First-principles data

[HSE06, on the structure from r2SCAN, of the electrons alone, at long wavelengths] rubidium sodium tantalum oxide RbNaTa2O6 in R3m: refractive index n (HSE06) = 2.094, optical birefringence from the HSE06 hybrid functional = 0.020